[LAK ΔSCF on r2SCAN geometries] InGaZnO4 (amorphous), In atom (with a share of the trapped electrons; neighbours O at 2.15, 2.20 and 2.22 Å; nearest metal In at 2.85 Å; 2.95 Å from the defect) at interstitial H (charge -1; as a hydroxyl; nearest metals Ga at 2.7 Å, In at 2.8 Å, In at 2.8 Å, Zn at 2.9 Å and In at 2.9 Å) (remark: not checked against measurements; a learned potential made the glass; it may ionize in a larger cell; metals trap two of the electrons, and in HSE06 such forms are almost never as stable as charge +1; without the cell's charged background, about 0.2 eV higher per unit of positive charge): core-electron binding energy shift ΔCEBE of In 3d from the In mean in the defect-free film = -0.87 eV